Crystal, Symmetry, Case, Method, Net spin on all the Al atoms [electrons], Net spin on all the Cr atoms [electrons], Net spin on all the O atoms [electrons]
α-Al2O3, R-3c, "Cr on Al's site, charge +2, spin 1/2, about C1 symmetry", DD-PBE0 on HSE06 geometries, 0.01, 1.17, -0.19